Simulation summary

crystal; symmetry; case; theory; remark; result
Ni₂B; I4/mcm; -; DFT (r2SCAN); -; average DOS within approximately ±0.4 eV of the Fermi level 0.625 states/eV per atom
(001)-oriented orthorhombic InS surface; Pnnm; slab thickness = 3.9 Å; HSE06@PBE; -; electron affinity (EA) 3.82 eV
In₆Ga₂Te₃Se₅; Pm; -; PBE+D3(BJ); -; formation energy from the elements -0.39 eV per atom
AuCu3; -; (111) film, about 11 Å thick, with Pd for the outermost Cu; DFT (r2SCAN); -; E_vac − E_F 5.10 eV
Mg₃ZnS₄; P4̄3m; -; PET-OMat-S (machine-learned potential); -; formation energy from the elements -1.26 eV per atom
AuInSe2; R3m; (11-20) surface, 6.5 Å film; DFT (PBE); doubtful: it includes the strain energy of another functional's geometry; surface formation energy 0.17 J m⁻²
CuSnS₂; P4mm; two-dimensional structure, 3-layer stack; rev-vdW-DF2; doubtful; cleavage energy E_cl 0.65 J m⁻²
(112̄0)-oriented Cs₂PtC₂ surface; P3̄m1; slab thickness = 8.6 Å; PBE0@PBE; -; calculated bandgap energy 2.07 eV
BaSrSnTiO₆; Pmmm; -; GW (G0W0@PBE); -; calculated bandgap energy 4.38 eV
Pd; I4/mmm; (001) biaxial strain, ε_∥ = +1%; DFT (r2SCAN); doubtful; average DOS within approximately ±0.4 eV of the Fermi level 1.550 states/eV per atom
(001)-oriented C surface; Ia3̄; 4.5 Å film with H-terminated surfaces; HSE06@PBE; -; electron affinity (EA) 0.92 eV
(010)-oriented GeSi₂N₄ surface; P2₁/m; slab thickness = 4.5 Å; SevenNet-0 (machine-learned potential); -; surface formation energy 2.39 J m⁻²
NiClI; R3m; two-dimensional structure, 1L; DFT (LDA); -; cleavage energy E_cl 0.20 J m⁻²
HfTaV₄; R3̄m; -; DFT (PBEsol); doubtful; average DOS within approximately ±0.4 eV of the Fermi level 1.454 states/eV per atom
Pd3IrCo6; Pm; -; SevenNet-0 (machine-learned potential); -; volume 12.9 Å^3/atom
TaNbC₂; P4/mmm; -; RPBE; -; "average DOS within approximately ±0.2 eV of the Fermi level 0.329 states/eV per atom; ⟨v_F⟩ 8.737 10⁵ m/s"
InAs; -; (110)-oriented slab, approx. thickness 11 Å, Sb instead of the outermost As; DFT (PBEsol); -; ionization energy 4.48 eV
HfSiC₂; P3m1; -; WC; -; hole effective mass (harmonic mean over directions) 0.836 m0
(110)-oriented Co2Si-type Sr₂Ge surface; -; slab thickness = 6.6 Å; PBE+D3(BJ); -; E_vac − E_F 1.16 eV
α-LiAlO2; R-3m; N substituting for O, under -0.75% of biaxial strain in the (0001) plane ({111} on the underlying cubic axes), 1 in 14; HSE06@PBE; -; "calculated max. energy gap near E_F 5.560 eV; calculated E_LUMO − E_HOMO 2.240 eV; net spin magnetization integrated over the cell 1 μ_B; largest local spin magnetic moment μ_spin 0.245 μ_B"
VMn₇CN; P4/mmm; -; MACE-MPA-0 (machine-learned potential); -; formation energy from the elements -0.16 eV per atom
(001)-oriented YInN₂ surface; I4₁/amd; slab thickness = 4.6 Å; DFT (LDA); doubtful: it includes the strain energy of another functional's geometry; surface formation energy 1.20 J m⁻²
hexagonal Laves phase CaMg₂; -; scandium atom occupying a calcium lattice site, 1 in every 12 substituted; PET-MAD-S 1.6 (machine-learned potential); -; energy of substitution 0.60 eV
Tl₂Ga₂Se₃Te; P3m1; magnesium atom occupying a thallium lattice site (next to 3 Te and 1 Tl), 12.5% Mg-doped; PBE+D3(BJ); -; "unit-cell parameter a 3.971 Å; unit-cell parameter c 16.47 Å; doped-site bond distance d_avg, averaged over the 4 nearest neighbours 2.723 Å; volumetric strain based on volume per atom -1.539 %"